First-principles data

formula & system & functional & remark & change in vacuum level on adsorption (after minus before) [eV] \\
\hline
OH-terminated amorphous SiO2 (4.1 OH nm⁻²) & intact adsorbed TiI4, coverage 0.69 per nm² & r²SCAN on r²SCAN+rVV10 geometries & one small patch, and a learned potential made the glass; the surface is metastable, as it has a lower form & 0.56 \\